Computed values

At the r2SCAN+rVV10 level, Al_i in rhombohedral Sb2Te3 shows a r_min(Al–Te), charge state q = +3 of 2.56 angstrom and a r_min(Al–Te), charge state q = +1 of 2.63 angstrom.